Computed values

compound, symmetry, method, result
hexagonal Y3IrGa3Sn2, #189, r2SCAN meta-GGA, mean Bader basin volume (Y) 16.5 Å³; mean Bader basin volume (Ir) 25.8 Å³; mean Bader basin volume (Ga) 18.6 Å³; mean Bader basin volume (Sn) 32.6 Å³
Mg5AuZn2, I4/mcm, r2SCAN meta-GGA, mean Bader basin volume (Mg) 7.6 Å³; mean Bader basin volume (Au) 48.7 Å³; mean Bader basin volume (Zn) 32.9 Å³
tetragonal BaTiNiP2, #119, r2SCAN meta-GGA, mean Bader basin volume (Ba) 25.9 Å³; mean Bader basin volume (Ti) 10.2 Å³; mean Bader basin volume (Ni) 14.4 Å³; mean Bader basin volume (P) 25.2 Å³
eta-Nb3Ni2Si, -, r2SCAN meta-GGA, mean Bader basin volume (Nb) 16.2 Å³; mean Bader basin volume (Ni) 12.7 Å³; mean Bader basin volume (Si) 13.0 Å³
In3Al5O12, Ia-3d, r2SCAN meta-GGA, mean Bader basin volume (In) 11.3 Å³; mean Bader basin volume (Al) 3.4 Å³; mean Bader basin volume (O) 13.0 Å³
PuCo2Si2, I4/mmm, r2SCAN meta-GGA, mean Bader basin volume (Pu) 18.9 Å³; mean Bader basin volume (Co) 13.1 Å³; mean Bader basin volume (Si) 14.1 Å³
monoclinic GeH3SBr3, #7, r2SCAN+rVV10, mean Bader basin volume (Ge) 18.5 Å³; mean Bader basin volume (H) 5.0 Å³; mean Bader basin volume (S) 25.8 Å³; mean Bader basin volume (Br) 38.0 Å³
orthorhombic MgGaSi, #62, r2SCAN meta-GGA, mean Bader basin volume (Mg) 6.7 Å³; mean Bader basin volume (Ga) 19.8 Å³; mean Bader basin volume (Si) 27.2 Å³
orthorhombic TlUTiTe5, #51, r2SCAN+rVV10, mean Bader basin volume (Tl) 33.5 Å³; mean Bader basin volume (U) 21.7 Å³; mean Bader basin volume (Ti) 10.9 Å³; mean Bader basin volume (Te) 37.5 Å³
chinleite-(Nd) (NaNd(SO4)2·H2O), -, r2SCAN meta-GGA, mean Bader basin volume (Na) 8.8 Å³; mean Bader basin volume (Nd) 15.6 Å³; mean Bader basin volume (H) 2.1 Å³; mean Bader basin volume (S) 3.4 Å³; mean Bader basin volume (O) 15.8 Å³
cubic RbLi3Cd4F12, #204, r2SCAN meta-GGA, mean Bader basin volume (Rb) 21.5 Å³; mean Bader basin volume (Li) 3.6 Å³; mean Bader basin volume (Cd) 14.1 Å³; mean Bader basin volume (F) 15.1 Å³
triclinic Sm(NO3)3·6H2O, #2, r2SCAN+rVV10, mean Bader basin volume (N) 5.7 Å³; mean Bader basin volume (H) 1.8 Å³; mean Bader basin volume (Sm) 14.4 Å³; mean Bader basin volume (O) 15.8 Å³
orthorhombic LaMg3Pt2, #71, r2SCAN meta-GGA, mean Bader basin volume (La) 22.6 Å³; mean Bader basin volume (Mg) 7.9 Å³; mean Bader basin volume (Pt) 41.7 Å³
hexagonal manganese monogermanide, #191, r2SCAN meta-GGA, mean Bader basin volume (Mn) 11.3 Å³; mean Bader basin volume (Ge) 19.1 Å³
tetragonal YPt2In2, #129, r2SCAN meta-GGA, mean Bader basin volume (Y) 16.8 Å³; mean Bader basin volume (Pt) 25.8 Å³; mean Bader basin volume (In) 19.3 Å³
tetragonal Pd4Pt4Al, #139, r2SCAN meta-GGA, mean Bader basin volume (Pd) 14.8 Å³; mean Bader basin volume (Pt) 17.4 Å³; mean Bader basin volume (Al) 5.2 Å³